Calculated properties

interstitial C near the interface of SiO2 on the polar faces of 4H-SiC, 0.5 Å into the 4H-SiC from interface 1, the Si face, (0001), of 4H-SiC against SiO2, bonded to 2 C + 1 Si at charge +2, bonded to 1 C + 3 Si at charge -2 / HSE06 (remark: one site in one model; this method missed its lab check) / isotropic C-13 hyperfine parameter of the atom with the largest spin population, charge 0 35.0 MHz